DFT results

When trigonal HfRuI6 (P-31m) (biaxially strained by -0.75% in the (0001) plane) is calculated with HSE06+D3, the V/N is 37 A^3/atom.